DFT results

Crystal & Space group & System & observed & Theory & Remark & E$_{surf}$ [J m-2] \\
\hline
MnB (manganese monoboride) & Cmcm & (100)-oriented surface, 8.7 Å thick & - & SOGGA & doubtful: it includes the strain energy of another functional's geometry & 4.24 \\
Au$_{2}$PdTi(100) surface & Pmmn & 9.4 Å thick & - & rev-vdW-DF2 & doubtful: it includes the strain energy of another functional's geometry & 1.56 \\
FeB-type lanthanum monosilicide(001) surface & - & 6.0 Å thick & - & PBEsol & - & 1.11 \\
HfSc$_{2}$P$_{2}$(100) surface & P4/mbm & 13.8 Å thick & - & optB88-vdW & doubtful: it includes the strain energy of another functional's geometry & 2.06 \\
SnMg$_{2}$SiP$_{4}$(100) surface & I-4 & 14.5 Å thick & - & LDA & doubtful: it includes the strain energy of another functional's geometry & 1.04 \\
tetragonal caesium perrhenate(001) surface & I4$_{1}$/amd & 14.7 Å thick & - & r²SCAN+rVV10 & doubtful: it includes the strain energy of another functional's geometry & 0.22 \\
Ag$_{3}$Pt$_{2}$(10-11) surface & R-3m & 9.6 Å thick & - & optB88-vdW & doubtful: it includes the strain energy of another functional's geometry & 1.46 \\
Ga4SiO8 & C2/m & (001) surface, 15.1 Å film & - & MACE-MPA-0 (machine-learned potential) & - & 1.20 \\
NiRh$_{2}$Cs$_{2}$S$_{4}$(110) surface & Fmmm & 5.1 Å thick & - & r²SCAN & doubtful & 0.74 \\
4H-Ag & P63/mmc & (11-20) surface, 5.7 Å film & Ag (Fm-3m): mean surface energy = 1.13 J/m² (solid-vapor interface) & PBEsol & - & 1.21 \\
Cr3Co & Cmcm & (001) surface, 8.0 Å film & - & optB88-vdW & doubtful: it includes the strain energy of another functional's geometry & 3.11 \\
Ti6InSb2 & P-62m & (10-10) surface, 6.3 Å film & - & MACE-MPA-0 (machine-learned potential) & - & 1.33 \\
CuPd$_{2}$Pt$_{3}$(10-10) surface & P-3m1 & 9.4 Å thick & - & SCAN+rVV10 & doubtful: it includes the strain energy of another functional's geometry & 2.23 \\
TiAg$_{2}$MgS$_{4}$(100) surface & I-4 & 5.6 Å thick & - & HSE06 & - & 0.34 \\
Ti$_{3}$N(10-10) surface & R-3c & 7.3 Å thick & - & r²SCAN & - & 2.49 \\
NiPdCo$_{4}$(110) surface & Amm2 & 4.3 Å thick & - & AM05 & doubtful: it includes the strain energy of another functional's geometry & 2.81 \\